Simulation summary

| Crystal | Space group | Theory | Cell volume per atom [Å^3/atom] |
|---|---|---|---|
| Ni$_{2}$CrAlC | P4/mmm | r2SCAN meta-GGA | 10.9 |
| VTaSi$_{2}$ | R$\bar{3}$m | DFT (PBEsol) | 15.3 |